aluminum (111) surface, bare before adsorption, with 1.2 × 10¹⁴ Cl atoms/cm² adsorbed, removal of one surface atom as AlCl(g), surface area of 0.83 nm² per cell by rev-vdW-DF2//r2SCAN+rVV10 (remark: not checked against measurements; an upper bound) -> energy cost of removal at the easiest site found, with any ligands abstracted from the surface 2.16 eV
O/NiAl(110) with 13.0 O atoms nm⁻² adsorbed on the originally clean surface, removal of one surface atom as NiO(g), surface area of 0.92 nm² per cell by rev-vdW-DF2//r2SCAN+rVV10 (remark: not checked against measurements; a rebuilt layer, which a real surface needn't reach; an upper bound; r2SCAN+rVV10's magnetism here may be an artefact) -> energy cost of removal at the easiest site found, with any ligands abstracted from the surface 7.00 eV
iridium (111) surface, bare before adsorption, with 15.7 × 10¹⁴ H atoms/cm² adsorbed, removal of one surface atom as IrH(g), surface area of 0.76 nm² per cell by rev-vdW-DF2//r2SCAN+rVV10 (remark: not checked against measurements; an upper bound) -> energy cost of removal at the easiest site found, with any ligands abstracted from the surface 7.38 eV
initially bare diamond(100), with symmetric dimers (2×1), after adsorbing 4.0 O per nm², removal of one surface atom as CO2(g), 1.01 nm² cell by r2SCAN+rVV10 (remark: not checked against measurements; a rebuilt layer, which a real surface needn't reach; an upper bound; its electronic state is in doubt; r2SCAN+rVV10's magnetism here may be an artefact) -> energy cost of removal at the easiest site found, with any ligands abstracted from the surface 1.55 eV
(2×1) O/Mo(110) surface (1/2 ML O in 3-fold hollows) with an additional 7.2 adsorbed Cl per nm², removal of one surface atom as Mo(g), surface area of 1.12 nm² per cell by r2SCAN+rVV10 (remark: not checked against measurements; a rebuilt layer, which a real surface needn't reach; an upper bound) -> energy cost of removal at the easiest site found, with any ligands abstracted from the surface 6.25 eV
initially bare Si(100), with buckled dimers (p(2×2)), after adsorbing 3.4 HF per nm², removal of one surface atom as SiF2(g), 1.18 nm² cell by r2SCAN+rVV10 (remark: not checked against measurements; an upper bound) -> energy cost of removal at the easiest site found, with any ligands abstracted from the surface 5.36 eV
platinum (111) surface, bare before adsorption, with 11.2 × 10¹⁴ Br atoms/cm² adsorbed, removal of one surface atom as PtBr2(g), surface area of 0.80 nm² per cell by RPBE//r2SCAN+rVV10 (remark: not checked against measurements; a rebuilt layer, which a real surface needn't reach; an upper bound; r2SCAN+rVV10's magnetism here may be an artefact) -> energy cost of removal at the easiest site found, with any ligands abstracted from the surface 1.48 eV
rearranged fluorinated m-ZrO2(-111) with surface F, after HF adsorption to a coverage of 0.8 nm⁻², removal of one surface atom as ZrF4(g), surface area of 1.33 nm² per cell by RPBE//r2SCAN+rVV10 (remark: not checked against measurements; a rebuilt layer, which a real surface needn't reach; an upper bound) -> energy cost of removal at the easiest site found, with any ligands abstracted from the surface 0.01 eV